Relaxed structures from a DFT study of these cases:
- HfCl4 adsorbed on a full inhibitor layer of butylphosphonic acid (bound by BuPO3H2 → PC4H10O3* + ½ H2; 5.2 per nm²) on bare cubic TaN(100), distorted
- the reaction [C4H9O3P]H* + HfCl4 → [C4H9O3P]HfCl3* + HCl at a full inhibitor layer of butylphosphonic acid (bound by BuPO3H2 → PC4H10O3* + ½ H2; 5.2 per nm²) on bare cubic TaN(100), distorted
- the reaction HfCl4 → HfCl3* + Cl* at a full inhibitor layer of butylphosphonic acid (bound by BuPO3H2 → PC4H10O3* + ½ H2; 5.2 per nm²) on bare cubic TaN(100), distorted
- HfCl4 adsorbed on a full inhibitor layer of butylphosphonic acid (bound by BuPO3H2 → PC4H10O3* + ½ H2; 5.2 per nm²), less one molecule per cell, on bare cubic TaN(100), distorted
- the reaction [C4H9O3P]H* + HfCl4 → [C4H9O3P]HfCl3* + HCl at a full inhibitor layer of butylphosphonic acid (bound by BuPO3H2 → PC4H10O3* + ½ H2; 5.2 per nm²), less one molecule per cell, on bare cubic TaN(100), distorted

They can include metastable forms and reference structures, such as a clean host or a free molecule. Learned potentials proposed many of the starting structures, and made any amorphous part.

A slab (C28Cl4H70HfN48O21P7Ta48), relaxed in r2SCAN+rVV10 with the first 32 atoms held:
227
Lattice="12.4087 0 0 0 12.4087 0 0 0 30" pbc="T T F"
N 0 0 6
N 3.102 0 6
N 6.204 0 6
N 9.306 0 6
Ta 1.551 1.551 6
Ta 4.653 1.551 6
Ta 7.755 1.551 6
Ta 10.858 1.551 6
N 0 3.102 6
N 3.102 3.102 6
N 6.204 3.102 6
N 9.306 3.102 6
Ta 1.551 4.653 6
Ta 4.653 4.653 6
Ta 7.755 4.653 6
Ta 10.858 4.653 6
N 0 6.204 6
N 3.102 6.204 6
N 6.204 6.204 6
N 9.306 6.204 6
Ta 1.551 7.755 6
Ta 4.653 7.755 6
Ta 7.755 7.755 6
Ta 10.858 7.755 6
N 0 9.306 6
N 3.102 9.306 6
N 6.204 9.306 6
N 9.306 9.306 6
Ta 1.551 10.858 6
Ta 4.653 10.858 6
Ta 7.755 10.858 6
Ta 10.858 10.858 6
N 7.707 1.737 8.045
N 4.668 1.362 8.056
N 10.89 1.379 8.075
N 1.551 1.735 8.09
Ta 3.318 3.096 8.146
Ta 9.457 3.088 8.134
N 1.589 4.468 8.103
N 7.766 4.49 8.128
N 10.842 4.816 8.109
N 4.612 4.856 8.103
Ta 9.124 6.208 8.125
N 4.672 7.563 8.086
N 10.878 7.574 8.101
N 7.74 7.914 8.109
N 1.525 7.959 8.063
Ta 3.292 9.294 8.149
Ta 9.487 9.291 8.123
N 1.57 10.665 8.081
N 7.774 10.678 8.083
N 4.64 11.038 8.088
N 10.829 11.038 8.072
Ta 2.902 12.402 8.125
Ta 9.134 0.021 8.159
Ta 6.037 3.136 8.22
Ta 0.167 6.207 8.195
Ta 2.923 6.237 8.161
Ta 6.047 9.304 8.23
Ta 0.149 12.385 8.236
Ta 12.264 3.106 8.271
Ta 6.326 6.191 8.334
Ta 12.264 9.323 8.259
Ta 6.352 12.394 8.251
Ta 7.767 1.49 10.197
Ta 1.495 1.555 10.182
Ta 4.699 1.565 10.232
Ta 10.885 1.641 10.246
Ta 1.468 4.636 10.176
N 3.059 0.014 10.317
N 9.256 3.155 10.335
Ta 4.741 4.645 10.336
Ta 10.926 4.58 10.293
N 9.284 6.195 10.327
Ta 1.543 7.743 10.268
Ta 7.663 7.721 10.303
Ta 4.654 7.785 10.311
Ta 10.918 7.778 10.282
N 9.315 9.272 10.308
N 3.088 9.372 10.324
Ta 1.446 10.841 10.314
Ta 10.953 10.797 10.286
Ta 4.728 10.901 10.285
Ta 7.72 10.873 10.264
N 9.356 12.377 10.341
N 6.26 3.048 10.436
N 3.1 3.107 10.359
Ta 7.616 4.706 10.353
N 3.094 6.137 10.368
N 0.005 6.193 10.428
N 6.234 0.026 10.489
N 12.357 0.062 10.471
N 0.048 9.238 10.491
N 6.197 9.324 10.457
N 0.071 3.084 10.617
N 6.118 6.257 10.595
O 4.651 1.378 12.292
O 1.753 7.786 12.332
O 10.524 1.612 12.364
O 10.912 4.88 12.36
O 10.803 7.48 12.417
O 4.338 7.821 12.397
O 7.684 8.067 12.379
O 7.973 10.646 12.387
O 1.261 10.816 12.445
O 11.104 10.802 12.369
O 4.633 11.18 12.383
O 7.976 1.543 12.482
O 4.866 4.546 12.524
H 1.666 1.569 12.647
O 7.405 4.478 12.593
H 2.957 2.774 12.768
H 11.806 0.816 13.012
H 7.216 1.088 12.96
H 0.82 3.983 12.957
P 4.683 0.104 13.115
P 3.029 7.546 13.137
H 3.654 5.45 13.202
P 10.679 6.146 13.181
P 7.951 9.324 13.195
P 12.362 11.132 13.174
P 9.358 1.404 13.299
C 2.154 2.301 13.325
H 8.605 5.496 13.303
H 9.99 8.702 13.341
H 8.932 11.693 13.301
P 6.109 4.518 13.445
O 12.381 0.25 13.577
O 3.002 6.057 13.648
O 6.117 0.131 13.836
C 1.159 3.347 13.778
O 9.26 6.016 13.842
H 6.703 6.749 13.841
H 2.59 11.918 13.83
O 9.336 9.162 13.925
O 9.281 12.398 13.928
H 9.951 3.466 14.119
H 5.947 10.094 14.104
H 0.267 2.888 14.214
H 0.321 6.659 14.193
C 3.336 0.17 14.281
H 3.274 9.553 14.331
C 2.732 1.554 14.522
O 5.981 3.365 14.502
H 1.622 3.99 14.529
C 6.228 5.99 14.463
C 6.782 9.529 14.523
C 9.509 2.59 14.603
C 11.823 6.162 14.553
C 2.896 8.563 14.611
H 12.095 5.116 14.71
H 5.217 6.325 14.695
H 12.388 9.29 14.683
H 6.23 0.475 14.758
H 6.398 8.54 14.767
H 1.822 8.678 14.773
C 12.184 10.36 14.777
H 3.473 2.225 14.962
H 8.517 2.858 14.962
H 11.107 10.449 14.959
H 3.645 12.124 15.227
H 1.965 1.439 15.294
H 11.373 1.78 15.365
H 7.839 11.148 15.515
H 7.807 5.01 15.622
C 10.394 2.08 15.75
C 6.99 5.724 15.768
H 8.295 7.407 15.772
H 11.044 7.793 15.778
H 4.626 7.998 15.78
C 7.371 10.195 15.77
H 0.455 12.104 15.839
C 11.333 6.741 15.879
C 3.539 8.021 15.884
H 1.604 10.782 15.871
C 0.538 11.017 15.928
H 3.227 6.985 16.024
H 9.945 1.184 16.185
H 10.428 6.211 16.185
H 8.172 9.564 16.164
Cl 7.202 1.219 16.344
H 10.93 4.066 16.364
C 7.56 6.961 16.447
Hf 5.499 2.978 16.522
Cl 3.672 4.506 16.489
H 6.283 5.286 16.484
H 6.763 7.695 16.586
H 5.645 11.221 16.561
H 0.851 7.229 16.697
C 10.569 3.142 16.827
C 6.317 10.405 16.85
H 0.393 5.561 16.916
C 0.001 6.585 16.95
H 5.695 9.51 16.913
H 3.535 9.847 17.042
C 3.178 8.815 17.133
H 2.089 8.88 17.213
H 9.589 3.373 17.262
C 12.398 10.6 17.286
H 11.332 10.856 17.329
Cl 4.114 1.283 17.432
H 0.041 9.511 17.383
H 0.121 2.501 17.494
H 8.876 5.821 17.75
C 8.188 6.668 17.802
C 11.538 2.699 17.912
H 8.749 7.532 18.164
C 6.915 10.688 18.22
H 7.583 11.55 18.19
H 11.19 1.783 18.396
C 11.914 6.887 18.356
H 11.451 7.875 18.417
H 4.824 8.088 18.355
C 3.734 8.168 18.394
H 1.79 10.999 18.43
C 0.731 11.265 18.437
H 0.671 12.353 18.361
Cl 6.501 3.696 18.51
H 7.43 6.42 18.545
H 3.34 7.156 18.513
H 7.489 9.827 18.571
H 11.651 3.461 18.685
H 11.163 6.159 18.667
H 6.137 10.898 18.955
H 0.322 6.855 19.08
H 3.476 8.742 19.286
H 0.318 10.973 19.403

A slab (C28Cl3H69HfN48O21P7Ta48), relaxed in r2SCAN+rVV10 with the first 32 atoms held:
225
Lattice="12.4087 0 0 0 12.4087 0 0 0 30" pbc="T T F"
N 0 0 6
N 3.102 0 6
N 6.204 0 6
N 9.306 0 6
Ta 1.551 1.551 6
Ta 4.653 1.551 6
Ta 7.755 1.551 6
Ta 10.858 1.551 6
N 0 3.102 6
N 3.102 3.102 6
N 6.204 3.102 6
N 9.306 3.102 6
Ta 1.551 4.653 6
Ta 4.653 4.653 6
Ta 7.755 4.653 6
Ta 10.858 4.653 6
N 0 6.204 6
N 3.102 6.204 6
N 6.204 6.204 6
N 9.306 6.204 6
Ta 1.551 7.755 6
Ta 4.653 7.755 6
Ta 7.755 7.755 6
Ta 10.858 7.755 6
N 0 9.306 6
N 3.102 9.306 6
N 6.204 9.306 6
N 9.306 9.306 6
Ta 1.551 10.858 6
Ta 4.653 10.858 6
Ta 7.755 10.858 6
Ta 10.858 10.858 6
N 4.671 1.355 8.052
N 10.899 1.379 8.082
N 1.552 1.738 8.087
N 7.703 1.729 8.067
Ta 9.456 3.072 8.135
N 1.601 4.468 8.102
N 7.778 4.489 8.102
N 10.835 4.808 8.115
N 4.616 4.856 8.087
Ta 9.133 6.219 8.13
N 4.686 7.561 8.078
N 10.895 7.573 8.085
N 7.732 7.921 8.108
N 1.513 7.957 8.061
Ta 9.483 9.283 8.131
N 1.576 10.662 8.079
N 7.784 10.682 8.09
N 4.626 11.034 8.095
N 10.827 11.037 8.067
Ta 2.905 12.402 8.139
Ta 9.137 0.029 8.153
Ta 3.32 3.093 8.151
Ta 6.041 3.127 8.211
Ta 0.175 6.198 8.186
Ta 2.929 6.243 8.163
Ta 3.287 9.283 8.162
Ta 6.045 9.31 8.23
Ta 12.26 9.325 8.248
Ta 0.157 12.385 8.222
Ta 12.267 3.107 8.275
Ta 6.34 6.192 8.31
Ta 6.353 12.39 8.259
Ta 1.495 1.557 10.176
Ta 4.693 1.573 10.221
Ta 1.477 4.622 10.174
N 3.064 0.009 10.347
Ta 7.754 1.487 10.268
Ta 10.893 1.644 10.267
N 9.271 3.157 10.332
Ta 10.939 4.578 10.297
Ta 4.75 4.65 10.302
Ta 7.65 4.723 10.311
N 9.298 6.203 10.332
Ta 1.562 7.738 10.268
Ta 7.66 7.727 10.303
Ta 4.643 7.783 10.302
Ta 10.91 7.785 10.264
N 9.307 9.28 10.321
N 3.097 9.38 10.348
Ta 1.446 10.82 10.307
Ta 10.948 10.792 10.274
Ta 4.753 10.916 10.29
Ta 7.717 10.882 10.275
N 9.362 12.374 10.329
N 3.104 3.108 10.37
N 6.266 3.062 10.422
N 3.101 6.126 10.372
N 0.017 6.196 10.407
N 6.223 0.037 10.495
N 12.366 0.05 10.452
N 0.05 9.225 10.472
N 6.195 9.323 10.451
N 0.079 3.084 10.634
N 6.124 6.257 10.557
O 4.629 1.418 12.302
O 1.773 7.744 12.345
O 7.968 1.53 12.42
O 10.555 1.567 12.369
O 10.949 4.92 12.372
O 10.839 7.519 12.388
O 4.355 7.802 12.402
O 7.645 8.05 12.39
O 7.885 10.634 12.404
O 1.233 10.765 12.438
O 11.08 10.784 12.352
O 4.909 4.563 12.481
O 7.47 4.557 12.507
O 4.777 11.227 12.481
H 1.568 1.732 12.631
H 2.936 2.826 12.852
H 11.708 0.782 13.037
H 0.895 4.17 13.046
P 4.571 0.161 13.132
P 3.053 7.505 13.143
P 9.273 1.413 13.208
H 3.708 5.429 13.177
H 8.623 5.599 13.248
P 10.703 6.197 13.167
P 7.933 9.308 13.198
P 12.335 11.109 13.158
P 6.181 4.473 13.344
H 9.998 8.728 13.266
H 8.919 11.709 13.326
C 2.084 2.384 13.361
O 12.379 0.228 13.531
H 2.397 12.03 13.475
H 6.565 0.775 13.696
O 3.055 6.011 13.652
C 1.136 3.459 13.839
O 9.276 6.093 13.809
O 9.257 0.014 13.928
O 9.347 9.166 13.871
H 6.607 6.665 14
C 3.11 0.144 14.118
H 9.861 3.482 14.062
O 5.794 0.476 14.247
H 0.192 3.03 14.184
O 6.103 3.167 14.214
H 0.272 6.862 14.233
H 5.946 9.987 14.251
H 3.31 9.485 14.38
C 2.552 1.504 14.509
C 9.457 2.583 14.537
C 6.255 5.79 14.552
C 11.821 6.269 14.562
C 2.921 8.493 14.638
C 6.844 9.474 14.605
H 1.594 4.023 14.656
H 12.191 5.253 14.697
H 12.359 9.258 14.658
H 1.849 8.619 14.806
C 12.154 10.328 14.759
H 8.481 2.841 14.944
H 5.237 5.993 14.889
H 6.544 8.467 14.894
H 11.077 10.416 14.942
H 3.284 11.914 14.986
H 3.257 2.115 15.097
H 1.736 1.338 15.218
H 11.305 1.655 15.198
H 8.086 5.007 15.45
H 7.76 11.21 15.536
C 10.393 2.07 15.638
Hf 5.473 2.147 15.831
C 7.139 5.454 15.759
H 10.883 7.793 15.809
H 4.654 7.881 15.774
C 7.485 10.184 15.802
H 0.415 12.06 15.84
C 11.253 6.765 15.892
C 3.569 7.925 15.898
H 1.575 10.743 15.856
C 0.507 10.973 15.916
H 3.232 6.893 16.04
H 11.235 3.989 16.084
H 8.111 7.333 16.14
H 8.419 9.677 16.063
H 9.911 1.241 16.164
H 10.388 6.153 16.161
H 6.626 4.71 16.368
C 10.77 3.162 16.629
Cl 4.167 3.919 16.667
C 7.427 6.65 16.653
H 6.495 7.197 16.823
H 0.719 7.363 16.752
H 5.657 10.757 16.762
H 0.355 5.67 16.962
C 12.312 6.67 16.986
C 6.561 10.196 17.009
Cl 4.308 0.512 17.125
H 9.861 3.568 17.087
C 3.241 8.736 17.145
H 3.668 9.741 17.059
Cl 7.362 2.094 17.169
H 2.157 8.873 17.207
H 6.24 9.174 17.224
H 0.244 2.293 17.261
C 12.377 10.538 17.273
H 11.31 10.785 17.324
H 0.031 9.449 17.36
C 11.722 2.66 17.704
H 8.905 5.625 17.866
C 8.003 6.227 17.997
H 7.542 11.816 18.063
C 7.215 10.791 18.246
H 11.276 1.837 18.268
H 11.982 3.448 18.414
C 11.764 6.946 18.378
H 4.811 7.911 18.405
H 11.22 7.893 18.413
C 3.729 8.063 18.421
H 1.775 10.949 18.403
C 0.712 11.196 18.427
H 0.631 12.284 18.372
H 3.264 7.081 18.54
H 8.092 10.207 18.541
H 7.283 5.621 18.553
H 8.267 7.09 18.612
H 11.07 6.161 18.684
H 0.155 6.992 19.12
H 6.524 10.811 19.091
H 3.491 8.659 19.303
H 0.314 10.879 19.393
